Relaxed structures from a DFT study of the reaction C4H10O3P* → C4H10O2P* + O* at a full inhibitor layer of butylphosphonic acid (bound by BuPO3H2 → PC4H10O3* + ½ H2; 5.4 per nm²) on bare Co(0001)

They can include metastable forms and reference structures, such as a clean host or a free molecule. Learned potentials proposed many of the starting structures, and made any amorphous part.

A slab (C32Co112H80O24P8, net moment 202.1 μB), relaxed in r2SCAN+rVV10 with the first 56 atoms held:
256
Lattice="13.0347 0 0 -6.5174 11.2884 0 0 0 30" pbc="T T F"
Co 3.724 0.537 6
Co 10.242 0.537 6
Co -0.466 1.344 6
Co 6.052 1.344 6
Co 1.862 2.15 6
Co 8.38 2.15 6
Co 4.19 2.957 6
Co 10.707 2.957 6
Co 0 3.763 6
Co 6.517 3.763 6
Co 2.328 4.569 6
Co 8.845 4.569 6
Co -1.862 5.375 6
Co 4.655 5.375 6
Co 0.465 6.182 6
Co 6.983 6.182 6
Co -3.724 6.988 6
Co 2.793 6.988 6
Co -1.397 7.794 6
Co 5.121 7.794 6
Co 0.931 8.601 6
Co 7.448 8.601 6
Co -3.259 9.407 6
Co 3.259 9.407 6
Co -0.931 10.213 6
Co 5.586 10.213 6
Co -5.121 11.02 6
Co 1.397 11.02 6
Co 5.121 0.269 8.001
Co 11.638 0.269 8.001
Co 0.931 1.075 8.001
Co 7.448 1.075 8.001
Co 3.259 1.881 8.001
Co 9.776 1.881 8.001
Co -0.931 2.688 8.001
Co 5.586 2.688 8.001
Co 1.397 3.494 8.001
Co 7.914 3.494 8.001
Co 3.724 4.3 8.001
Co 10.242 4.3 8.001
Co -0.465 5.107 8.001
Co 6.052 5.107 8.001
Co 1.862 5.913 8.001
Co 8.38 5.913 8.001
Co -2.328 6.719 8.001
Co 4.19 6.719 8.001
Co 0 7.526 8.001
Co 6.517 7.526 8.001
Co -4.19 8.332 8.001
Co 2.328 8.332 8.001
Co -1.862 9.138 8.001
Co 4.655 9.138 8.001
Co 0.466 9.945 8.001
Co 6.983 9.945 8.001
Co -3.724 10.751 8.001
Co 2.793 10.751 8.001
Co 10.251 0.536 10.028
Co -0.461 1.369 10.023
Co 6.061 1.354 10.02
Co 1.878 2.188 10.036
Co 8.389 2.182 10.023
Co 6.992 6.18 10.028
Co -3.719 7.014 10.024
Co 2.802 6.998 10.02
Co -1.381 7.833 10.036
Co 5.131 7.826 10.023
Co 3.708 0.539 10.087
Co 4.195 2.982 10.078
Co 10.741 2.982 10.068
Co 0.025 3.783 10.128
Co 6.541 3.774 10.069
Co 2.345 4.574 10.081
Co 8.871 4.562 10.079
Co -1.839 5.37 10.073
Co 4.675 5.359 10.06
Co 0.45 6.183 10.085
Co 0.937 8.626 10.076
Co 7.482 8.627 10.069
Co -3.233 9.428 10.129
Co 3.283 9.419 10.069
Co -0.913 10.218 10.082
Co 5.613 10.206 10.079
Co -5.098 11.014 10.073
Co 1.417 11.002 10.06
Co 11.668 0.269 11.912
Co 0.963 1.109 11.878
Co 7.476 1.084 11.885
Co 9.773 1.88 11.89
Co 8.41 5.913 11.912
Co 4.218 6.729 11.886
Co -2.295 6.752 11.879
Co 6.515 7.524 11.89
Co 5.145 0.314 11.953
Co 3.298 1.924 12.019
Co -0.958 2.655 12.036
Co 5.592 2.693 11.959
Co 6.105 5.142 12.01
Co 1.887 5.959 11.953
Co 0.04 7.568 12.012
Co -4.216 8.299 12.038
Co 2.334 8.338 11.958
Co 2.847 10.787 12.01
Co 1.398 3.497 12.081
Co 7.902 3.457 12.056
Co 10.244 4.329 12.067
Co 3.73 4.37 12.077
Co -0.473 5.114 12.125
Co -1.859 9.139 12.082
Co 4.644 9.101 12.057
Co 0.47 10.013 12.078
Co 6.985 9.972 12.067
Co -3.732 10.757 12.126
O 4.613 1.543 13.585
O 1.354 7.188 13.583
O 9.355 0.055 13.927
O 6.097 5.696 13.928
O -0.994 2.135 14.023
O 1.403 2.939 13.999
O -4.253 7.779 14.024
O -1.859 8.593 14.005
O 7.937 3.113 14.121
O 3.837 4.543 14.098
O 9.998 4.562 14.061
O -0.34 5.442 14.129
O 4.677 8.757 14.122
O 0.577 10.191 14.098
O 6.741 10.203 14.062
O -3.6 11.087 14.13
P 4.017 0.655 14.728
P 0.759 6.299 14.726
H 0.719 0.176 14.809
H 10.784 2.231 14.848
P 0.294 2.333 14.847
H 6.64 3.358 14.823
P 5.136 4.929 14.825
H 2.583 5.002 14.774
H -2.538 5.825 14.81
H 7.524 7.872 14.849
P -2.966 7.981 14.849
H 3.381 9.004 14.823
H -0.678 10.647 14.776
P 1.877 10.576 14.825
P 9.137 3.636 14.92
P 5.878 9.277 14.921
O 0.752 0.964 15.438
O 5.832 3.637 15.375
O 1.904 5.467 15.373
O -2.505 6.612 15.438
O 2.573 9.285 15.375
O -1.355 11.113 15.377
O 10.003 2.459 15.465
O 6.743 8.099 15.464
H 2.82 2.403 15.802
H -0.437 8.047 15.8
H 7.331 1.04 15.976
H 4.072 6.682 15.976
C 3.567 1.68 16.126
H -0.755 4.044 16.058
H 7.883 5.259 16.082
C 0.31 7.324 16.124
H -4.02 9.689 16.062
H 4.627 10.902 16.083
C 8.002 0.235 16.292
H 4.483 2.243 16.319
C -0.064 3.25 16.349
C 4.743 5.877 16.292
H 1.226 7.887 16.317
C 8.617 4.51 16.397
C -3.328 8.895 16.353
C 5.36 10.151 16.398
H 8.934 0.714 16.601
H 5.676 6.355 16.601
H 0.858 3.748 16.657
H 9.497 5.07 16.724
H -2.406 9.394 16.661
H 6.241 10.71 16.725
H 11.558 1.806 17.143
H 3.277 4.5 17.099
H 8.296 7.45 17.146
H 0.021 10.145 17.099
H 2.232 0.365 17.204
H -1.024 6.008 17.202
H 7.214 3.1 17.257
H 3.953 8.745 17.257
C 3.148 0.928 17.389
C 4.132 5.084 17.446
C -0.108 6.572 17.387
C 0.875 10.73 17.446
C -0.639 2.412 17.495
C -3.901 8.056 17.498
C 8.095 3.669 17.559
C 4.836 9.311 17.559
H 3.923 0.203 17.658
H 0.667 5.848 17.657
H 4.87 4.367 17.824
H 1.613 10.015 17.825
H 0.122 1.712 17.855
H 8.86 2.944 17.856
H -3.14 7.356 17.857
H 5.599 8.584 17.855
H 6.219 1.085 18.159
H 2.963 6.729 18.161
H 2.203 2.647 18.264
H -1.865 3.997 18.26
H -1.056 8.289 18.26
H -5.127 9.641 18.265
H 7.013 5.311 18.417
H 3.759 10.956 18.419
C 6.942 0.368 18.569
C 2.927 1.879 18.558
C -1.113 3.295 18.642
C 3.684 6.011 18.57
C -0.331 7.523 18.556
C -4.375 8.939 18.646
C 7.741 4.56 18.745
C 4.485 10.202 18.746
H 3.86 2.415 18.77
H 0.6 8.061 18.767
H 7.797 0.963 18.908
H 4.541 6.604 18.908
H -0.279 3.913 18.993
H -3.541 9.556 18.998
H 8.632 5.122 19.05
H 5.377 10.761 19.052
H -1.082 10.366 19.449
H 10.482 1.908 19.484
H 2.177 4.723 19.451
H 7.22 7.551 19.487
H 1.506 0.641 19.633
H -1.75 6.283 19.631
H 6.281 3.238 19.653
H 3.02 8.884 19.653
C 2.442 1.178 19.818
C 11.339 2.507 19.805
C 3.066 5.283 19.754
C -0.816 6.822 19.816
C 8.077 8.149 19.809
C -0.194 10.927 19.753
C 7.183 3.79 19.933
C 3.924 9.432 19.933
H 3.174 0.447 20.17
H -0.956 1.82 20.225
H 3.769 4.569 20.191
H -0.082 6.092 20.169
H -4.218 7.462 20.228
H 0.51 10.214 20.19
H 7.908 3.064 20.308
H 4.646 8.703 20.307
H 6.024 0.338 20.536
H 2.769 5.983 20.538
H 2.264 1.89 20.627
H 11.004 3.168 20.607
H -0.995 7.534 20.625
H 7.742 8.81 20.611
H 6.924 4.46 20.755
H 3.667 10.102 20.756

A slab (C32Co112H80O24P8, net moment 202.9 μB), relaxed in r2SCAN+rVV10 with the first 56 atoms held:
256
Lattice="13.0347 0 0 -6.5174 11.2884 0 0 0 30" pbc="T T F"
Co 3.724 0.537 6
Co 10.242 0.537 6
Co -0.466 1.344 6
Co 6.052 1.344 6
Co 1.862 2.15 6
Co 8.38 2.15 6
Co 4.19 2.957 6
Co 10.707 2.957 6
Co 0 3.763 6
Co 6.517 3.763 6
Co 2.328 4.569 6
Co 8.845 4.569 6
Co -1.862 5.375 6
Co 4.655 5.375 6
Co 0.465 6.182 6
Co 6.983 6.182 6
Co -3.724 6.988 6
Co 2.793 6.988 6
Co -1.397 7.794 6
Co 5.121 7.794 6
Co 0.931 8.601 6
Co 7.448 8.601 6
Co -3.259 9.407 6
Co 3.259 9.407 6
Co -0.931 10.213 6
Co 5.586 10.213 6
Co -5.121 11.02 6
Co 1.397 11.02 6
Co 5.121 0.269 8.001
Co 11.638 0.269 8.001
Co 0.931 1.075 8.001
Co 7.448 1.075 8.001
Co 3.259 1.881 8.001
Co 9.776 1.881 8.001
Co -0.931 2.688 8.001
Co 5.586 2.688 8.001
Co 1.397 3.494 8.001
Co 7.914 3.494 8.001
Co 3.724 4.3 8.001
Co 10.242 4.3 8.001
Co -0.465 5.107 8.001
Co 6.052 5.107 8.001
Co 1.862 5.913 8.001
Co 8.38 5.913 8.001
Co -2.328 6.719 8.001
Co 4.19 6.719 8.001
Co 0 7.526 8.001
Co 6.517 7.526 8.001
Co -4.19 8.332 8.001
Co 2.328 8.332 8.001
Co -1.862 9.138 8.001
Co 4.655 9.138 8.001
Co 0.466 9.945 8.001
Co 6.983 9.945 8.001
Co -3.724 10.751 8.001
Co 2.793 10.751 8.001
Co 10.248 0.537 10.034
Co -0.458 1.359 10.025
Co 6.058 1.358 10.006
Co 1.877 2.179 10.05
Co 8.381 2.183 10.013
Co 2.351 4.585 10.038
Co -3.72 7 10.024
Co 2.808 7.002 10.004
Co -1.384 7.829 10.038
Co 5.128 7.82 10.033
Co 7.474 8.623 10.041
Co 3.698 0.538 10.104
Co 4.173 2.956 10.073
Co 10.74 2.98 10.061
Co 0.012 3.787 10.097
Co 6.537 3.795 10.105
Co 8.882 4.561 10.083
Co -1.847 5.374 10.075
Co 4.692 5.354 10.093
Co 0.437 6.19 10.087
Co 6.989 6.162 10.056
Co 0.923 8.623 10.078
Co -3.245 9.426 10.092
Co 3.281 9.416 10.073
Co -0.913 10.222 10.057
Co 5.606 10.199 10.083
Co -5.105 11.014 10.067
Co 1.415 11.008 10.061
Co 5.16 0.3 11.938
Co 11.665 0.284 11.921
Co 0.967 1.102 11.888
Co 7.467 1.103 11.879
Co 9.757 1.893 11.88
Co 5.595 2.705 11.929
Co 1.876 5.945 11.918
Co 8.414 5.903 11.949
Co 4.15 6.681 11.946
Co -2.286 6.758 11.896
Co 6.565 7.508 11.914
Co 2.327 8.338 11.933
Co -0.952 2.647 12.012
Co 1.383 3.513 12.014
Co 3.691 4.299 12.032
Co -4.213 8.285 11.993
Co -1.872 9.146 12.025
Co 6.988 9.969 12.043
Co 2.831 10.793 12.026
Co 3.303 1.893 12.119
Co 7.922 3.504 12.079
Co 10.271 4.317 12.067
Co -0.459 5.091 12.123
Co 0.042 7.558 12.075
Co 4.628 9.154 12.08
Co 0.468 10.003 12.062
Co -3.73 10.716 12.103
Co 6.094 5.064 12.369
O 5.522 6.712 13.17
O 4.625 1.319 13.598
O 1.4 7.138 13.569
O 1.482 2.62 13.819
O -1.852 8.222 13.836
O -0.913 1.883 13.991
O 8.211 2.745 14.022
O 3.797 4.09 14.048
O -4.273 7.512 13.972
O 6.837 10.155 14.038
O 2.795 11.258 13.951
O 10.199 4.269 14.089
O -0.184 5.291 14.116
O 4.647 8.965 14.126
O 0.578 10.042 14.09
O -3.596 10.879 14.118
P 5.307 4.404 14.367
P 4.035 0.419 14.729
H 6.779 2.846 14.658
H 2.745 4.828 14.711
P 0.897 6.182 14.703
H -0.634 10.43 14.742
H 0.887 0.021 14.825
P 0.392 2.127 14.777
H -2.462 5.542 14.783
P -2.958 7.693 14.762
H 7.444 7.792 14.808
P 1.85 10.475 14.846
H 10.906 1.932 14.92
P 9.307 3.341 14.914
H 3.415 9.005 14.873
P 5.906 9.316 14.913
O 5.968 3.165 15.14
O 2.1 5.401 15.294
O -1.366 10.828 15.349
O -2.477 6.356 15.391
O 6.71 8.081 15.434
O 2.571 9.214 15.421
O 0.88 0.817 15.454
H 4.515 6.376 15.455
O 10.171 2.213 15.563
H 2.903 2.195 15.84
C 5.138 5.542 15.787
H -0.384 7.857 15.763
H -0.644 3.897 15.932
H 7.209 0.898 15.996
H 7.937 4.955 15.951
H 6.108 5.97 16.034
H -3.946 9.464 15.958
C 3.635 1.448 16.137
C 0.394 7.173 16.105
C 0.08 3.138 16.232
C -3.277 8.652 16.248
H 4.7 10.915 16.15
C 7.922 0.128 16.303
H 4.572 1.985 16.304
C 8.679 4.244 16.327
H 1.275 7.782 16.313
C 5.44 10.154 16.426
H 1.003 3.67 16.477
H 8.838 0.644 16.603
H -2.34 9.12 16.556
H 3.661 4.245 16.72
H 9.528 4.847 16.658
H 6.32 10.69 16.786
C 4.524 4.848 17.01
H 8.306 7.244 17.045
H 11.808 1.654 17.129
H -0.006 10.002 17.138
H 7.24 2.903 17.232
H -0.911 5.812 17.158
H 4.064 8.654 17.167
H 2.293 0.178 17.26
C 3.234 0.711 17.411
C -0.425 2.328 17.434
H 5.25 4.155 17.447
C -0.02 6.41 17.359
C -3.873 7.828 17.395
C 8.141 3.452 17.514
C 4.909 9.241 17.528
C 0.848 10.598 17.467
H 0.778 5.717 17.645
H 3.362 6.548 17.589
H -2.525 11.248 17.656
H 0.38 1.695 17.816
H 8.886 2.713 17.827
H -3.131 7.109 17.754
H 5.692 8.531 17.81
H 1.612 9.892 17.809
H -1.736 3.872 18.139
C 4.076 5.86 18.058
H 6.197 0.927 18.248
H -1.05 8.093 18.206
H -5.058 9.444 18.165
H 2.394 2.475 18.299
H 7.132 5.159 18.337
H 4.933 6.471 18.363
H 3.733 10.788 18.443
C -0.948 3.227 18.546
C -0.298 7.359 18.519
C -4.323 8.724 18.543
C 6.938 0.209 18.619
C 3.087 1.675 18.582
C 7.833 4.389 18.677
H 0.607 7.935 18.736
C 4.479 10.043 18.75
H 4.048 2.17 18.767
H 7.797 0.806 18.947
H -0.151 3.898 18.88
H -3.471 9.319 18.892
H 2.545 4.657 19.013
H 8.749 4.921 18.959
H 5.335 10.613 19.13
C 3.439 5.225 19.285
H 10.714 1.797 19.425
H 7.242 7.372 19.39
H 3.035 8.607 19.491
H -1.038 10.161 19.51
H 6.339 3.14 19.633
H -1.682 6.075 19.591
H 1.631 0.51 19.687
C 11.541 2.444 19.731
C 8.115 7.948 19.708
H 4.127 4.535 19.78
C -0.772 6.653 19.78
C -0.154 10.734 19.803
C 2.598 0.996 19.852
C 7.26 3.671 19.89
C 3.905 9.164 19.852
H 3.142 5.982 20.015
H 8.839 7.244 20.126
H 3.299 0.225 20.181
H -0.723 1.805 20.17
H -0.014 5.959 20.153
H 4.641 8.431 20.193
H 0.575 10.026 20.207
H 7.966 2.933 20.281
H 11.174 3.11 20.514
H 7.799 8.618 20.511
H 6.071 0.122 20.608
H -0.989 7.369 20.576
H 2.478 1.711 20.669
H 7.029 4.372 20.695
H 3.592 9.753 20.716
